First-principles data

1. TaRbCs2O8 (I-42m): LDA atomic volume 16.6 A^3/atom
2. BiSbTe3, sheet: r²SCAN (remark: doubtful) CBM depth below vacuum 4.32 eV